LAK on r2SCAN geometries gives an O atom (bonded to 2 In, 1 Ga and 1 Zn; 2.94 Å from the defect) at an O vacancy holding two H (charge +2; as one H on metal and a hydroxyl; the missing O was bonded to 2 In and 2 Zn; nearest metals In at 1.9 Å, In at 2.1 Å, Zn at 2.4 Å, Zn at 3.1 Å and Ga at 3.6 Å) in low-density a-InGaZnO4 model with ρ = 5.53 g·cm⁻³ (remark: such values missed their lab check; a learned potential made the glass; the sign means little, as η is near 1) a quadrupole coupling C_Q of ¹⁷O of 2.68 MHz.